Calculated properties

vdW-DF2 gives the point defect V_Br× in TaOCl2Br in C2/m (pure-element reservoirs, 30-atom supercell) (remark: doubtful: it includes the strain energy of another functional's geometry) an E_form of 2.37 eV.

DFT (PBEsol) gives the point defect V_As× in Si3As4 in P-43m (28-atom supercell, As-rich conditions) an E_form of 2.09 eV.

DFT (PBEsol) predicts that the point defect Ge_Cr× in CrGeO4 in I41md (pure-element reservoirs, 36-atom supercell) has an E_form of 0.70 eV.

r²SCAN+SOC predicts that the point defect W_Mo× in Ta3W2Mo3 in R-3m (pure-element reservoirs, 32-atom supercell) (remark: doubtful: it includes the strain energy of another functional's geometry) has an E_form of 0.16 eV.

r²SCAN+SOC gives the point defect V_Ba× in Ba2ScSnO6 in Fm-3m (pure-element reservoirs, 30-atom supercell) (remark: doubtful: it includes the strain energy of another functional's geometry) an E_form of 10.47 eV.

MACE-MPA-0 (machine-learned potential) predicts that the point defect V_Ta× in TaMoS4 in P1 (pure-element reservoirs, 36-atom supercell) (remark: doubtful: it includes the strain energy of another functional's geometry) has an E_form of 5.74 eV.

PET-MAD-S 1.6 (machine-learned potential) gives the point defect Ca_La× in CaLa2Cu2Al7 in C2/m (pure-element reservoirs, 36-atom supercell) an E_form of 0.38 eV.

HSE06 hybrid DFT predicts that the point defect V_S× in Ba3In2O4S2 in I4/mmm (pure-element reservoirs, 33-atom supercell) (remark: doubtful: it includes the strain energy of another functional's geometry) has an E_form of 2.54 eV.

r2SCAN meta-GGA predicts that the point defect V_Pt× in FePtPdNi5 in P4/mmm (pure-element reservoirs, 32-atom supercell) has an E_form of 1.43 eV.

r2SCAN meta-GGA predicts that a neutral Ga vacancy (site 1 of 3) in Sr3Ga3N5 in P-1 (44-atom cell, from the pure elements) has an E_form of 5.36 eV.

MACE-MPA-0 (machine-learned potential) gives the point defect V_Y× (next to 3 S and 3 Se) in Y8PSe4S3 in R-3m (pure-element reservoirs, 32-atom supercell) an E_form of 1.17 eV.

PET-OMat-S (machine-learned potential) gives a neutral Al vacancy (site 2 of 3) in In2Al5Sb7 in Imm2 (28-atom cell, from the pure elements) an E_form of 2.27 eV.